Simulation summary

We ran vdW-DF3-opt1 on ScBi2S4Cl [No. 12] and found that its reciprocal of the direction-averaged inverse hole effective mass is 0.648 mₑ.
When HfSc2MgO6 [No. 187] is calculated with PBEsol, the reciprocal of the direction-averaged inverse hole effective mass is 1.109 mₑ.
When C16H16N2O4 [P-1] is calculated with r2SCAN+D3(BJ) (remark: doubtful), the reciprocal of the direction-averaged inverse hole effective mass is 2.739 mₑ.
When double perovskite YbNaCs2Cl6 ((001) in-plane biaxial strain of -1.2%) is calculated with rSCAN (remark: doubtful), the reciprocal of the direction-averaged inverse hole effective mass is 1.780 mₑ.
We ran PBEsol on CsVN2 [Fd-3m] (remark: doubtful) and found that its reciprocal of the direction-averaged inverse hole effective mass is 0.252 mₑ.
When Sr2SeI2 [R-3m] is calculated with LDA, the reciprocal of the direction-averaged inverse hole effective mass is 0.497 mₑ, the Hill shear modulus is 12.99 GPa, the Hill-averaged Young's modulus is 33.10 GPa, the C11 is 47.70 GPa and the C12 is 14.07 GPa.
We ran HSE06 on GdSbO4 [No. 88] (remark: doubtful) and found that its reciprocal of the direction-averaged inverse hole effective mass is 1.290 mₑ.
We ran PBEsol on MnRb2Br4 [No. 69] and found that its reciprocal of the direction-averaged inverse hole effective mass is 1.361 mₑ and its largest local spin magnetic moment μ_spin is 4.178 Bohr magnetons.